Simulation summary

Within HSE06, MgLi2O2 in P4_2/nmc is found to have a theoretical band gap of 5.83 eV.

Within HSE06, MgAl2Te4 in I-4 is found to have a theoretical band gap of 2.94 eV.

GdY6HfSi8O28 in P1 was studied in r2SCAN, where its theoretical band gap equals 0.32 eV.

CdCu2SiSe2S2 in Pmn2_1 was studied in HSE06, where its theoretical band gap equals 1.88 eV.